Compound	Symmetry	measured	Theory	Remark	Bulk modulus [GPa]
orthorhombic Cd4 Hg1 Se4 Te1	Imm2	-	DFT-PBEsol	-	49
Li4CuNCl2	Immm	-	PET-OMat-S (machine-learned potential)	-	37
Sr2Bi2O2S3	C2/m	-	DFT-PBEsol	-	50
MgO	Fm-3m	bulk modulus = 160.3 GPa (isothermal)	DFT (LDA)	-	173
rhombohedral F2 Ra1 Sr1	R-3m	-	PET-MAD-S 1.6 (machine-learned potential)	-	39
tetragonal Ag2 Ni3 Zn1	P4/mmm	-	PET-OMat-S (machine-learned potential)	-	134
elpasolite Cs₂KAlF₆	Fm-3m	-	DFT-r2SCAN	-	43
orthorhombic Mo2 Pt1 Ta1	Ama2	-	DFT-r2SCAN	-	263
Pd7Ni	Fm-3m	-	EAM (force field)	-	192
monoclinic Al1 Cd1 N3 Si1	P2₁	-	HSEsol	-	210
MgHg3S4	P3m1	-	DFT (LDA)	-	65
monoclinic Au5 Rh3 Ta4	Cm	-	DFT-PBEsol	-	227
orthorhombic As2 B3 N1	Cmc2₁	-	PET-OMAD-S (machine-learned potential)	-	184
L12 VNi₃	-	-	DFT-PBEsol	-	234
cubic Cr1 Fe4 Pd1	F-43m	-	DFT-HSE06	-	129
TiSnPt2S7Te	Cm	-	MACE-MPA-0+D3(BJ) (machine-learned potential)	-	55
tetragonal Al1 Ba1 Cu2 S4	I-42m	-	PET-OMAD-S (machine-learned potential)	-	66
trigonal Pb2 Se3 Zn1	P-3m1	-	DFT-PBEsol	-	61
AgZrPd2	P4/mmm	-	SevenNet-l3i5 (machine-learned potential)	-	132
monoclinic Cd1 Co6 In2 Sc3	C2/m	-	PET-OMat-S (machine-learned potential)	-	125
trigonal Co1 Zn2	P-3m1	-	PET-OMat-S (machine-learned potential)	-	106
rhombohedral Al4 As4 Bi1 In1	R3m	-	PET-MAD-S 1.6+D3(BJ) (machine-learned potential)	-	61
monoclinic Se2 Te2 V1 Zr1	P2/m	-	rVV10	-	35
tetragonal Co1 Mn3 Ni4	P4/mmm	-	MACE-MPA-0 (machine-learned potential)	not the ground state	132